Q: What does transition-state theory on r2SCAN+rVV10 give for tetrakis(dimethylamido)hafnium adsorbed on a full inhibitor layer of tris(dimethylamino)(methyl)silane (bound by SiMe(NMe2)3 + H* → SiC5H15N2* + C2H7N; 1.4 per nm²), less one molecule per cell, on amorphous SiO2 with 4.1 OH per nm² (1.45 nm² cell, gas at 10 Pa) (remark: not checked against measurements; one patch of a glass that a learned potential made; the slab has a lower form; with estimated vibrations)?
A: The log10(equilibrium coverage) of the molecularly adsorbed species at 250 °C, as a fraction of sites and with reactions neglected is -4.1.